{"formula": "amorphous In-Ga-Zn oxide (In:Ga:Zn = 2:1:1)", "case": "In atom (bonded to 5 O; to 6 O without the defect; 2.31 Å from the defect) at an O vacancy (charge 0; the missing O was bonded to 3 In; nearest metals In at 1.7 Å, In at 1.9 Å, In at 2.3 Å, In at 3.1 Å and Ga at 3.3 Å)", "xc": "LAK on r2SCAN geometries", "remark": "such values missed their lab check, which had only other elements; a learned potential made the glass", "quadrupole coupling C_Q of ¹¹⁵In [MHz]": 177}
{"formula": "amorphous In-Zn mixed oxide with a molar In-to-Zn ratio of 1:1", "case": "In atom (bonded to 5 O; 3.70 Å from the defect) at interstitial H (charge -1; as H on metal; nearest metals Zn at 1.7 Å, Zn at 1.8 Å, In at 2.8 Å, Zn at 2.9 Å and Zn at 3.1 Å)", "xc": "DFT-r2SCAN", "remark": "such values missed their lab check, which had only other elements; a learned potential made the glass; usually not the lowest form at this charge", "quadrupole coupling C_Q of ¹¹⁵In [MHz]": -123, "field-gradient asymmetry η": 0.46}
{"formula": "amorphous In-Ga mixed oxide with a molar In-to-Ga ratio of 1:1", "case": "In atom (bonded to 5 O and 1 H; to 6 O without the defect; 2.02 Å from the defect) at an O vacancy holding two H (charge 0; as two H on metals; the missing O was bonded to 1 In and 2 Ga; nearest metals Ga at 1.9 Å, Ga at 2.0 Å, In at 2.2 Å, In at 3.5 Å and Ga at 3.7 Å)", "xc": "LAK on r2SCAN geometries", "remark": "such values missed their lab check, which had only other elements; a learned potential made the glass", "quadrupole coupling C_Q of ¹¹⁵In [MHz]": 209}
{"formula": "amorphous multicomponent oxide with In, Ga and Zn cations in a mole ratio of 5:1:6", "case": "In atom (bonded to 6 O; 3.64 Å from the defect) at interstitial H (charge +1; as a hydroxyl; nearest metals Zn at 2.4 Å, Zn at 2.6 Å, In at 2.7 Å, In at 2.9 Å and Zn at 3.0 Å)", "xc": "HSE06 on r2SCAN geometries", "remark": "such values missed their lab check, which had only other elements; a learned potential made the glass", "quadrupole coupling C_Q of ¹¹⁵In [MHz]": 141}
{"formula": "amorphous In-Ga oxide (In:Ga = 1:5)", "case": "In atom (bonded to 6 O at 2.06 to 2.54 Å), defect-free, quenched sample 1", "xc": "HSE06 on r2SCAN geometries", "remark": "such values missed their lab check, which had only other elements; a learned potential made the glass", "quadrupole coupling C_Q of ¹¹⁵In [MHz]": -268}
{"formula": "amorphous In-Ga-Zn oxide (In:Ga:Zn = 3:1:2)", "case": "In atom (bonded to 6 O at 2.14 to 2.42 Å), defect-free, quenched sample 4", "xc": "HSE06 on r2SCAN geometries", "remark": "such values missed their lab check, which had only other elements; a learned potential made the glass", "quadrupole coupling C_Q of ¹¹⁵In [MHz]": 135}
{"formula": "InGaZnO4 with an amorphous structure", "case": "In atom (with a share of the trapped electrons; neighbours O at 2.20, 2.20, 2.21 and 2.29 Å; nearest metal Zn at 2.64 Å; 1.67 Å from the defect) at an O vacancy (charge 0; the missing O was bonded to 1 In, 1 Ga and 2 Zn; nearest metals In at 1.7 Å, Zn at 1.9 Å, Zn at 2.1 Å, Ga at 2.6 Å and In at 3.3 Å)", "xc": "HSE06 on r2SCAN geometries", "remark": "such values missed their lab check, which had only other elements; a learned potential made the glass", "quadrupole coupling C_Q of ¹¹⁵In [MHz]": -169, "field-gradient asymmetry η": 0.49}
{"formula": "amorphous In-Zn mixed oxide with a molar In-to-Zn ratio of 1:2", "case": "In atom (bonded to 6 O at 2.09 to 2.54 Å), defect-free, melt-quenched sample 2", "xc": "HSE06 on r2SCAN geometries", "remark": "such values missed their lab check, which had only other elements; a learned potential made the glass", "quadrupole coupling C_Q of ¹¹⁵In [MHz]": -179}
{"formula": "amorphous multicomponent oxide with In, Ga and Zn cations in a mole ratio of 4:1:1", "case": "In atom (bonded to 5 O; to 6 O without the defect; 2.53 Å from the defect) at an O vacancy (charge +2; the missing O was bonded to 2 In, 1 Ga and 1 Zn; nearest metals Ga at 2.3 Å, In at 2.3 Å, In at 2.5 Å, Zn at 2.7 Å and In at 3.6 Å)", "xc": "HSE06 on r2SCAN geometries", "remark": "such values missed their lab check, which had only other elements; a learned potential made the glass; includes a lasting rearrangement of the glass", "quadrupole coupling C_Q of ¹¹⁵In [MHz]": 178}
{"formula": "amorphous multicomponent oxide with In, Ga and Zn cations in a mole ratio of 5:1:3", "case": "In atom (bonded to 5 O; 3.51 Å from the defect) at interstitial H (charge +1; as a hydroxyl; nearest metals Zn at 2.4 Å, In at 2.6 Å, Ga at 2.6 Å, In at 2.8 Å and In at 3.1 Å)", "xc": "DFT-r2SCAN", "remark": "such values missed their lab check, which had only other elements; a learned potential made the glass", "quadrupole coupling C_Q of ¹¹⁵In [MHz]": -166, "field-gradient asymmetry η": 0.44}
{"formula": "amorphous In-Ga-Zn oxide (In:Ga:Zn = 10:1:1)", "case": "In atom (bonded to 5 O at 2.05 to 2.20 Å), defect-free, quenched sample 1", "xc": "HSE06 on r2SCAN geometries", "remark": "such values missed their lab check, which had only other elements; a learned potential made the glass", "quadrupole coupling C_Q of ¹¹⁵In [MHz]": -176}
{"formula": "amorphous multicomponent oxide with In, Ga and Zn cations in a mole ratio of 1:3:2", "case": "In atom (bonded to 6 O at 2.05 to 2.46 Å), defect-free, melt-quenched sample 7", "xc": "r2SCAN with semicore states", "remark": "such values missed their lab check, which had only other elements; a learned potential made the glass; the sign means little, as η is near 1", "quadrupole coupling C_Q of ¹¹⁵In [MHz]": 315}
{"formula": "amorphous In-Ga-Zn oxide (In:Ga:Zn = 1:1:2)", "case": "In atom (bonded to 5 O; 3.14 Å from the defect) at an O vacancy holding one H (charge +1; as H on metal; the missing O was bonded to 2 In and 2 Zn; nearest metals Zn at 1.8 Å, In at 2.1 Å, In at 2.3 Å, Zn at 2.5 Å and In at 3.1 Å)", "xc": "LAK on r2SCAN geometries", "remark": "such values missed their lab check, which had only other elements; a learned potential made the glass", "quadrupole coupling C_Q of ¹¹⁵In [MHz]": -186}
{"formula": "amorphous multicomponent oxide with In, Ga and Zn cations in a mole ratio of 1:1:4", "case": "In atom (bonded to 5 O and 1 H; to 5 O without the defect; 2.32 Å from the defect) at interstitial H (charge -1; as H on metal; nearest metals Ga at 1.5 Å, In at 2.3 Å, Zn at 2.5 Å, Zn at 2.5 Å and Zn at 3.1 Å)", "xc": "DFT-r2SCAN", "remark": "such values missed their lab check, which had only other elements; a learned potential made the glass; usually not the lowest form at this charge; includes a lasting rearrangement of the glass", "quadrupole coupling C_Q of ¹¹⁵In [MHz]": -141, "field-gradient asymmetry η": 0.39}
{"formula": "amorphous In-Ga mixed oxide with a molar In-to-Ga ratio of 3:1", "case": "In atom (bonded to 6 O; 3.46 Å from the defect) at interstitial H (charge -1; as H on metal; nearest metals In at 1.8 Å, In at 2.1 Å, In at 3.1 Å, In at 3.5 Å and In at 3.7 Å)", "xc": "DFT-r2SCAN", "remark": "such values missed their lab check, which had only other elements; a learned potential made the glass; usually not the lowest form at this charge", "quadrupole coupling C_Q of ¹¹⁵In [MHz]": -226, "field-gradient asymmetry η": 0.82}
{"formula": "amorphous multicomponent oxide with In, Ga and Zn cations in a mole ratio of 2:1:2", "case": "In atom (bonded to 6 O; 2.74 Å from the defect) at interstitial H (charge -1; as a hydroxyl; nearest metals In at 2.6 Å, Zn at 2.7 Å, In at 2.7 Å, In at 2.7 Å and In at 2.8 Å)", "xc": "DFT-r2SCAN", "remark": "such values missed their lab check, which had only other elements; a learned potential made the glass; it may ionize in a larger cell; metals trap two of the electrons, and in HSE06 such forms are almost never as stable as charge +1; includes a lasting rearrangement of the glass", "quadrupole coupling C_Q of ¹¹⁵In [MHz]": -191, "field-gradient asymmetry η": 0.35}